DFT results

crystal & system & method & remark & energy relative to 0.667 rutile TiO2 + 0.333 rutile SnO2 [meV per formula unit] \\
\hline
rutile TiO$_{2}$/SnO$_{2}$ (110) superlattice & alternating 2 and 1 cation planes, zero stress & r2SCAN+rVV10 & not checked against measurements; the rutile cell can't hold a distortion that may lower it & 87.3 \\